Computed values

1. rhombohedral GaCuNiLa in R3m, Pt_Ni defect, 1 of 8 replaced: PBEsol DOS within ~0.4 eV of EF 0.697 states/eV per atom
2. monoclinic Pd₂PtRu₃Si₃ in Pm, neutral V_Ru defect (next to 3 Pd, 2 Pt, 3 Ru and 5 Si), cell size N_atoms = 36: rev-vdW-DF2 DOS within ~0.4 eV of EF 0.660 states/eV per atom
3. rhombohedral Co₆Ru in R-3m, Fe_Co defect (site 3 of 3), 16.7% Fe-doped: optB88-vdW DOS within ~0.4 eV of EF 1.377 states/eV per atom, spin polarisation in the vicinity of the Fermi level -30.88 %, total spin moment ms of the cell 9.511 μ_B, largest on-site spin moment 2.354 μ_B
4. monoclinic AuAgPd₂V₂ in C2: r2SCAN (remark: doubtful) DOS within ~0.4 eV of EF 0.636 states/eV per atom, spin polarisation in the vicinity of the Fermi level 8.88 %, largest on-site spin moment 1.903 μ_B
5. Ti2PtPd in Cmmm: PBEsol DOS within ~0.4 eV of EF 1.062 states/eV per atom
6. tetragonal Pd₃W in I4/mmm: rMS-RPBEl DOS within ~0.4 eV of EF 0.626 states/eV per atom
7. WZnAl2 in I-4m2, Ta substituting for W, 1 in 9: r²SCAN+D3(BJ)-ATM DOS within ~0.4 eV of EF 0.201 states/eV per atom
8. full-Heusler Co₂MnGe, Zn_Mn defect, 1 of 8 replaced: r2SCAN DOS within ~0.4 eV of EF 0.466 states/eV per atom, spin polarisation in the vicinity of the Fermi level 28.62 %, total spin moment ms of the cell 35.86 μ_B, largest on-site spin moment 3.266 μ_B
9. tetragonal SnZr₂ in I4/mcm: HSE06 DOS within ~0.4 eV of EF 0.372 states/eV per atom
10. CuMn2Ge2 in P2/c, As substituting for Ge (6-fold site), 1 in 12: LDA DOS within ~0.4 eV of EF 0.573 states/eV per atom, spin polarisation in the vicinity of the Fermi level -4.28 %, total spin moment ms of the cell 22.23 μ_B, largest on-site spin moment 2.238 μ_B
11. trigonal Al₃Cu₄PtCo₂ in P3m1, neutral Pt_Al defect (11-fold site), cell size N_atoms = 30: PBEsol DOS within ~0.4 eV of EF 0.816 states/eV per atom, spin polarisation in the vicinity of the Fermi level -33.75 %, total spin moment ms of the cell 4.097 μ_B, largest on-site spin moment 1.167 μ_B
12. tetragonal Al₉NbTi₂ in I4/mmm, Sc_Ti defect, 1 of 8 replaced: r2SCAN DOS within ~0.4 eV of EF 0.349 states/eV per atom
13. monoclinic V₃Sc₂O₈ in C2/m: r2SCAN DOS within ~0.4 eV of EF 0.240 states/eV per atom, spin polarisation in the vicinity of the Fermi level 99.57 %, largest on-site spin moment 1.662 μ_B
14. rhombohedral Pt₃Sr in R-3m, neutral V_Pt defect (site 3 of 3), cell size N_atoms = 36: r²SCAN+D3(BJ)-ATM DOS within ~0.4 eV of EF 0.542 states/eV per atom
15. hexagonal CrMo₂WN₄ in P-6m2, O_N defect (next to 3 Mo and 3 W), 1 of 16 replaced: PBEsol DOS within ~0.4 eV of EF 0.568 states/eV per atom
16. HfIn7Bi8 in C2, close pair: HSE12 DOS within ~0.4 eV of EF 0.395 states/eV per atom
17. Ta3CN2 in P-6m2, O substituting for C, 1 in 8: PBEsol DOS within ~0.4 eV of EF 0.334 states/eV per atom
18. rhombohedral SnIn₂MnO₆ in R-3: N12 (remark: not the ground state) DOS within ~0.4 eV of EF 0.168 states/eV per atom, spin polarisation in the vicinity of the Fermi level 94.68 %, largest on-site spin moment 4.403 μ_B
19. half-Heusler BiPdYb, neutral Ybᵢ defect, cell size N_atoms = 24: HSE03 (remark: doubtful) DOS within ~0.4 eV of EF 1.016 states/eV per atom
20. trigonal Si₄CGe₃ in P3m1, Sn_C defect, 1 of 4 replaced: HSE06 DOS within ~0.4 eV of EF 0.104 states/eV per atom
21. orthorhombic Pt₃Ru₂Cr in Amm2: r2SCAN DOS within ~0.4 eV of EF 1.047 states/eV per atom
22. orthorhombic Ga₄CuAu₃Sr₂ in C222, Hg_Ga defect (site 1 of 3), 1 of 12 replaced: optB88-vdW DOS within ~0.4 eV of EF 0.441 states/eV per atom
23. filled skutterudite LaRu4As12 in Im-3, Sn substituting for As, 1 in 24: rev-vdW-DF2 DOS within ~0.4 eV of EF 0.426 states/eV per atom
24. tetragonal NiPtCa₂N in P4/mmm: r²SCAN+rVV10 DOS within ~0.4 eV of EF 0.360 states/eV per atom